Simulation summary

With HISS, we obtain for a neutral C interstitial in In3Te (space group R-3m) (28-atom cell) a density of electronic states g(E) within roughly 0.4 eV on either side of the Fermi level of 0.315 states/eV per atom.